r2SCAN run on Fe4Al3 (space group I4/mmm), (101) surface, 8.7 Å film finished: net magnetic moment = 1.5 μB/atom
PBEsol+SOC run on SrYIr4 (space group F-43m), Lu substituting for Y, 1 in 4 finished: density of states within about 0.4 eV of the Fermi level = 0.820 states/eV per atom
HSE06 run on YNiSiN (100) surface (space group P4/nmm), 9.0 Å film finished: density of states within about 0.2 eV of the Fermi level = 0.427 states/eV per atom
HISS run on Cu₃AlTe₄ (space group I4̄2m), neutral missing Al atom (VAl), 32-atom cell finished: density of states within about 0.4 eV of the Fermi level = 0.531 states/eV per atom
r2SCAN run on ScS (101̄0) surface (space group P6₃/mmc), 6.1 Å film finished: surface energy = 0.9 J/m2
r2SCAN run on HfNb₃C₂N₂ (010) surface (space group Cm), 6.1 Å film finished: mean distance to the nearest neighbour = 2.077 Å, distance between the film's outermost nuclei = 4.594 Å, shortest distance between two atoms = 1.982 Å
HSE06 run on YPdZn (space group P6̄2m) finished: computed band gap = 0.0 eV
PBEsol run on Ba₂Ag₂Al₂GaSn₃ (space group C2) finished: density of states within about 0.4 eV of the Fermi level = 0.366 states/eV per atom, energy of mixing from BaAgAlGa2 and BaAgAlSn2 in the Imm2 structure = -8.053 meV/atom
vdW-DF3-opt2 run on Ge₇S₃SeTe₃ (space group P1), Sn substitutional on Ge (SnGe) (site 3 of 7), 1 in 14 finished: computed gap between filled and empty levels = 0.000 eV
HSE06+D3 run on Bi₂OS₂ (space group C2/m), 2D form, 2 layers finished: ionization energy = 5.7 eV
r2SCAN run on Sc₂FeCo₃ (101̄0) surface (space group P6₃/mmc), 12.6 Å film finished: density of states within about 0.2 eV of the Fermi level = 0.772 states/eV per atom, spin polarisation near the Fermi level = -38.55 %, largest spin moment on one atom = 2.767 μB
HSE06 run on Ba₅SbP₂ (space group Fmmm), neutral missing P atom (VP), 32-atom cell finished: density of states within about 0.4 eV of the Fermi level = 0.517 states/eV per atom